Formula & Symmetry & Functional & Largest spin moment on one atom [μB] \\
\hline
orthorhombic SnCoAg$_2$S$_4$ & #42 & SCAN & 2.263 \\
rhombohedral IrFeSr$_3$O$_6$ & #167 & GGA-PBE & 3.790 \\